First-principles data

Y<sub>6</sub>C<sub>2</sub>N (C2/m) ((010) in-plane biaxial strain of +3%, no out-of-plane cell relaxation) was studied in r2SCAN, where its density of states N(E) averaged over approximately E<sub>F</sub> ± 0.2 eV equals 0.733 states/eV per atom, its strain energy equals 20.56 meV atom⁻¹ and its avg. in-plane stress (+ = tension) equals 4.609 GPa.
Within LDA, Au<sub>7</sub>Zr (Fm-3m) is found to have a density of states N(E) averaged over approximately E<sub>F</sub> ± 0.2 eV of 0.759 states/eV per atom, a Voigt–Reuss–Hill shear modulus of 45.28 GPa, a Hill-averaged Young's modulus of 126.3 GPa, an elastic stiffness constant C<sub>11</sub> of 236.0 GPa, an elastic stiffness constant C<sub>12</sub> of 182.4 GPa and an elastic stiffness constant C<sub>44</sub> of 64.31 GPa.
Within optB88-vdW, BaIrSiO6 (P312) is found to have a density of states N(E) averaged over approximately E<sub>F</sub> ± 0.2 eV of 0.670 states/eV per atom, a spin polarization ratio near the Fermi energy of 28.32 % and a largest single-site spin moment (m<sub>max</sub>) of 0.559 μ_B.
AlFe<sub>7</sub> (Fm-3m) (at the lattice parameters of Ni<sub>7</sub>Al) was studied in PBEsol+SOC (remark: doubtful), where its density of states N(E) averaged over approximately E<sub>F</sub> ± 0.2 eV equals 1.308 states/eV per atom, its largest single-site spin moment (m<sub>max</sub>) equals 2.160 μ_B and its maximum absolute site-resolved orbital moment m<sub>orb</sub> equals 0.059 μ_B.
AuPt<sub>5</sub> (Cmmm) (at the lattice parameters of Pt<sub>5</sub>Ni) was studied in BEEF-vdW, where its density of states N(E) averaged over approximately E<sub>F</sub> ± 0.2 eV equals 1.367 states/eV per atom.
Within OFR2, PdPtLa<sub>2</sub> (Pmc2<sub>1</sub>) is found to have a density of states N(E) averaged over approximately E<sub>F</sub> ± 0.2 eV of 0.665 states/eV per atom.
Within SOGGA, ScP (P-6m2) is found to have a density of states N(E) averaged over approximately E<sub>F</sub> ± 0.2 eV of 0.171 states/eV per atom, a Fermi velocity averaged over the Fermi surface of 4.240 10⁵ m/s and an energy relative to the NiAs-type phase of 201.2 meV atom⁻¹.
SnHf<sub>2</sub>S<sub>4</sub>Te<sub>2</sub> (P3m1) (biaxially strained by -0.8% in the (0001) plane) was studied in r2SCAN+D3(BJ), where its density of states N(E) averaged over approximately E<sub>F</sub> ± 0.2 eV equals 0.202 states/eV per atom, its strain energy equals 1.482 meV atom⁻¹ and its avg. in-plane stress (+ = tension) equals -1.154 GPa.
PtIrSr<sub>2</sub>Si<sub>2</sub> (P-4m2) was studied in rSCAN, where its density of states N(E) averaged over approximately E<sub>F</sub> ± 0.2 eV equals 0.303 states/eV per atom.
Within TM, W (Im-3m) (-1.5% uniaxial strain along [110]) is found to have a density of states N(E) averaged over approximately E<sub>F</sub> ± 0.2 eV of 0.422 states/eV per atom, a Fermi velocity averaged over the Fermi surface of 8.038 10⁵ m/s, a strain energy of 5.490 meV atom⁻¹ and a uniaxial stress (tension positive) of -7.024 GPa.
VS<sub>2</sub> (R-3m) was studied in rVV10 (remark: not the ground state; doubtful), where its density of states N(E) averaged over approximately E<sub>F</sub> ± 0.2 eV equals 0.769 states/eV per atom and its Fermi velocity averaged over the Fermi surface equals 2.907 10⁵ m/s.
IrF<sub>4</sub> (Fdd2) ((100) in-plane biaxial strain of +1%, no out-of-plane cell relaxation) was studied in PBEsol, where its density of states N(E) averaged over approximately E<sub>F</sub> ± 0.2 eV equals 0.703 states/eV per atom, its spin polarization ratio near the Fermi energy equals -89.42 %, its largest single-site spin moment (m<sub>max</sub>) equals 0.658 μ_B, its strain energy equals -0.049 meV atom⁻¹ and its avg. in-plane stress (+ = tension) equals 0.886 GPa.
Within r2SCAN+rVV10, Al<sub>2</sub>CuPt<sub>3</sub> (P3m1) is found to have a density of states N(E) averaged over approximately E<sub>F</sub> ± 0.2 eV of 0.405 states/eV per atom.
Ni<sub>5</sub>Al (Cmmm) was studied in optPBE-vdW, where its density of states N(E) averaged over approximately E<sub>F</sub> ± 0.2 eV equals 1.125 states/eV per atom, its spin polarization ratio near the Fermi energy equals -39.53 % and its largest single-site spin moment (m<sub>max</sub>) equals 0.254 μ_B.
PbAg<sub>2</sub>BaSi (I4mm) was studied in HSE06, where its density of states N(E) averaged over approximately E<sub>F</sub> ± 0.2 eV equals 0.312 states/eV per atom.
PdCu4Ga (F-43m) was studied in r2SCAN, where its density of states N(E) averaged over approximately E<sub>F</sub> ± 0.2 eV equals 0.320 states/eV per atom.
Pt<sub>7</sub>Co (I4/mmm) was studied in PBEsol, where its density of states N(E) averaged over approximately E<sub>F</sub> ± 0.2 eV equals 1.381 states/eV per atom, its spin polarization ratio near the Fermi energy equals -22.50 % and its largest single-site spin moment (m<sub>max</sub>) equals 2.022 μ_B.
Within v2-sregTM, PtSnNbTe<sub>6</sub> (R3) (biaxially strained by -1% in the (0001) plane) is found to have a density of states N(E) averaged over approximately E<sub>F</sub> ± 0.2 eV of 0.509 states/eV per atom.
Al<sub>2</sub>CuIr (Cmme) was studied in HSEsol+SOC, where its density of states N(E) averaged over approximately E<sub>F</sub> ± 0.2 eV equals 0.050 states/eV per atom.
Within vdW-DF, Cu<sub>7</sub>Ag (P-6m2) is found to have a density of states N(E) averaged over approximately E<sub>F</sub> ± 0.2 eV of 0.289 states/eV per atom.
InPSTe<sub>2</sub> (Imm2) was studied in OFR2 (remark: doubtful), where its density of states N(E) averaged over approximately E<sub>F</sub> ± 0.2 eV equals 0.331 states/eV per atom.
YMg<sub>4</sub>Sr<sub>3</sub> (P4/mmm) was studied in PBEsol+SOC, where its density of states N(E) averaged over approximately E<sub>F</sub> ± 0.2 eV equals 0.931 states/eV per atom.
In<sub>5</sub>Co<sub>4</sub>Mn (P4/mmm) was studied in r2SCAN, where its density of states N(E) averaged over approximately E<sub>F</sub> ± 0.2 eV equals 0.571 states/eV per atom, its spin polarization ratio near the Fermi energy equals -28.20 % and its largest single-site spin moment (m<sub>max</sub>) equals 3.386 μ_B.
Within vdW-DF3-opt2, CuLaO<sub>3</sub> (Pm-3m) (pressurized to 16 GPa) is found to have a density of states N(E) averaged over approximately E<sub>F</sub> ± 0.2 eV of 0.209 states/eV per atom.